Task: estimate the PBEsol result for the band of the scissor of NH2 bonded to Si (one mode per cell) at the reacting site before the step N-H* + SiMe3(NMe2) → N-SiMe3* + HNMe2 on α-cristobalite SiO2(101) slab bearing 4.9 NH2 per square nanometer of surface (cell area 1.6 nm²) (remark: not checked against measurements; one of several forms of this termination).
Answer: absolute IR intensity A per cell (E-field perpendicular to the surface) 26 km/mol

Q: What does PBEsol give for the band of the wag of SbH2 bonded to Si (mixed with the motion of the slab's own bonds; one mode per cell) at the reacting site after the step SbH3(g) → SbH2* + H* (at two bonded surface atoms (bare Si and bare Si)) on otherwise H-covered Si(110) (1.3 nm² cell) (remark: not checked against measurements; the product may have lower forms; rough, from few k-points)?
A: The infrared intensity per cell, sum of the two in-plane polarizations is 4.5 km/mol.

Task: estimate the PBEsol result for the band of the symmetric N-H stretch of hydrogen-bonded NH2 bonded to Si (the lower in wavenumber of 2 such; 2 modes per cell) at the reacting site after the step N-MoF5* + NH3 → N-MoF4(NH2)* + HF (earlier: MoF6 binds at N-H and loses F as HF; one surface proton had also moved) on β-phase Si3N4 (0001) surface with areal densities of 6.0 NH2/nm² and 6.0 NH/nm² (cell area 1.5 nm²) (remark: not checked against measurements; the product may have lower forms; rough, from few k-points).
Answer: infrared intensity per cell, sum of the two in-plane polarizations 390 km/mol